Computed values

A V_{Br}× center in a sheet of AgBrCl (36-atom supercell, elemental reference states) was studied in r2SCAN+SOC (remark: doubtful: it includes the strain energy of another functional's geometry), where its defect formation energy equals 0.7 eV.